Within rev-vdW-DF2, Al(acac)(CH3) adsorbed on Mo(321) (acac: acetylacetonate) is found to have a d_min(Al–Mo), adsorbate Al to surface Mo of 2.71 Å, a d_min(C–Mo), adsorbate C to surface Mo of 2.31 Å, a d_min(O–Mo), adsorbate O to surface Mo of 2.14 Å, an internal Al-C bond length of the adsorbate of 2.01 Å, a d_max(C-C) within the adsorbate of 1.52 Å and a longest Al–O bond in the adsorbed species of 1.88 Å.